Computed values

A (111) slab of L12 TaRh₃ (17.8 Å film) was studied in vdW-DF3-opt1, where its E_vac − EF equals 5.18 eV. Within DFT-PBEsol, a thin (100)-oriented layer of MoCo₂Pt (about 7 Å thick, with Ir for the outermost Co) is found to have an E_vac − EF of 5.24 eV. A (001) slab of Hf₃CoGa₃ [#12] (12.4 Å film) was studied in DFT (r2SCAN), where its E_vac − EF equals 4.16 eV. Within MS1, a nanosheet of TaMo₄Se₁₀ [#1] (1 layer) is found to have an E_vac − EF of 5.53 eV. Within SG4, a (100) slab of ZrNi₂Al₅ [#139] (8.0 Å film) is found to have an E_vac − EF of 4.35 eV. Within DFT (r2SCAN), a (101̄0) slab of CaCuSn [#189] (19.1 Å film) is found to have an E_vac − EF of 3.02 eV. A (100) film of TiRhSi (about 12 Å thick, with Ta for the outermost Ti) was studied in DFT-PBEsol, where its E_vac − EF equals 3.85 eV. Within HISS, a (110) slab of Ti₂TaBi [#123] (9.8 Å film) is found to have an E_vac − EF of 4.28 eV. Within hybrid DFT (HSE06), a (001) film of MgZr (about 10 Å thick ({100} on the underlying cubic axes)) is found to have an E_vac − EF of 3.44 eV. Within DFT (r2SCAN), a (110) slab of Au₃In₂Bi₂ [#12] (4.1 Å film) (remark: doubtful: the cells may differ in a second way, such as a distortion that only some of them made, so their differences needn't come from the stated change) is found to have an E_vac − EF of 4.41 eV. A (001) slab of Mo₃Pd₂N [#213] (10.2 Å film) was studied in r²SCAN+SOC, where its E_vac − EF equals 4.31 eV. Within mBEEF, a (001) slab of IrBiP [#14] (8.8 Å film) is found to have an E_vac − EF of 4.76 eV. Within hybrid DFT (HSE06), the (110) surface of MgRuNiGa [F-43m] (8.4 Å film) is found to have an E_vac − EF of 4.13 eV. Within DFT (r2SCAN), a thin (110)-oriented layer of Ca₅PdAu₄ (about 8 Å thick, with Cu for the outermost Au) is found to have an E_vac − EF of 2.83 eV. Within hybrid DFT (HSE06), a (0001) film of AuCu2Sn4 (about 9 Å thick (on the ordered crystal's own axes), with Pb for the outermost Sn) is found to have an E_vac − EF of 3.89 eV. A (110) slab of In₆HgTe₄ [#2] (12.1 Å film) was studied in r²SCAN+SOC, where its E_vac − EF equals 4.42 eV. A (110) slab of NbMnCoGa [#216] (10.4 Å film) was studied in DFT-PBEsol, where its E_vac − EF equals 4.62 eV. Within hybrid DFT (HSE06), a thin (100)-oriented layer of Y₃Sc₇ (about 8 Å thick ({110} on the underlying cubic axes), with Hf for the outermost Sc) is found to have an E_vac − EF of 3.16 eV. Within hybrid DFT (HSE06), a (100) slab of CeNi₂Si₂ [#139] (4.0 Å film) is found to have an E_vac − EF of 3.96 eV. Within hybrid DFT (HSE06), a nanosheet of ZrVTe₄ is found to have an E_vac − EF of 5.39 eV. Within hybrid DFT (HSE06), a (112̄0) slab of Ag₄Cu₃Al [#160] (4.2 Å film) is found to have an E_vac − EF of 4.34 eV. A (100) slab of tetragonal molybdenum monoboride (7.8 Å film) was studied in DFT (r2SCAN), where its E_vac − EF equals 4.36 eV. Within DFT-PBEsol, a (112̄0) slab of Ta₃AsP₂ [#187] (9.9 Å film) is found to have an E_vac − EF of 4.28 eV. Within DFT-PBEsol, a (112̄0) slab of V₂Mn₃CoSi₂ [#160] (9.9 Å film) (remark: doubtful) is found to have an E_vac − EF of 4.75 eV.